Computed values

PBE+D3(BJ) run on Sn5MgO6 (P4mm, No. 99), ε_biax = +0.75% in the (001) plane finished: hole mass (harmonic mean over directions) = 1.491 m_e, energy relative to the unstrained cell = 0.897 meV/atom, mean in-plane stress, positive in tension = 1.229 GPa
PBE run on Al12As9SbP2 (Pm), +2.4% biaxial strain in the (010) plane, other dimensions held finished: hole mass (harmonic mean over directions) = 0.233 m_e, energy relative to the unstrained cell = 13.30 meV/atom, mean in-plane stress, positive in tension = 3.589 GPa
PBEsol run on PbGe2SiO8 (P3m1) (remark: doubtful) finished: hole mass (harmonic mean over directions) = 3.394 m_e
PBEsol run on NaKGeAs2 (Ima2, No. 46) finished: hole mass (harmonic mean over directions) = 1.364 m_e
PBE run on MgCdSn2O6 (R3), +2% biaxial strain in the (0001) plane finished: hole mass (harmonic mean over directions) = 2.414 m_e, mean in-plane stress, positive in tension = 5.986 GPa
rVV10 run on SnHf3S8 (P-3m1, No. 164) finished: hole mass (harmonic mean over directions) = 0.736 m_e
rev-vdW-DF2 run on SnPb2O3 (P2_1/m, No. 11), -1.2% uniaxial strain parallel to [100] finished: hole mass (harmonic mean over directions) = 1.288 m_e, energy relative to the unstrained cell = 0.361 meV/atom, uniaxial stress, positive in tension = -0.236 GPa
PBE run on GaLu3O6 (R3, No. 146) (remark: doubtful) finished: hole mass (harmonic mean over directions) = 2.422 m_e
PBE run on BaNCTeCl (P21/m), -1.2% biaxial strain in the (100) plane (remark: doubtful) finished: hole mass (harmonic mean over directions) = 1.690 m_e
r²SCAN run on B-Ta2O5 (C2/c, No. 15), ε_biax = +2.25% in the (010) plane finished: hole mass (harmonic mean over directions) = 2.488 m_e, mean in-plane stress, positive in tension = 6.231 GPa
PBE run on defect chalcopyrite Al2ZnSe4, -3% [001] uniaxial strain, lateral dimensions fixed (remark: doubtful) finished: hole mass (harmonic mean over directions) = 0.422 m_e
mBJ run on ZnGeTi2O6 (R3, No. 146) finished: hole mass (harmonic mean over directions) = 2.781 m_e
r²SCAN run on BiSbSe3 (C2, No. 5) finished: hole mass (harmonic mean over directions) = 0.627 m_e
r²SCAN run on HfGeO4 (Cmmm) finished: hole mass (harmonic mean over directions) = 1.641 m_e
PBE+D3(BJ) run on Ga4Al4P7As (P3m1), -1% uniaxial strain along [0001] finished: hole mass (harmonic mean over directions) = 0.301 m_e
rev-vdW-DF2 run on WO2Cl2 (Pmc2_1, No. 26), -2% uniaxial strain parallel to [100] (remark: doubtful) finished: hole mass (harmonic mean over directions) = 1.612 m_e